{"formula": "one H atom captured in an O vacancy in a-InGaZnO_x (In:Ga:Zn = 1:1:4)", "xc": "HSE06 hybrid DFT", "remark": "a learned potential made the glass; not checked against measurements", "std. dev. over sites of the lowest single-hop barrier, H from metal to hydroxyl, charge +1 [eV]": 0.23}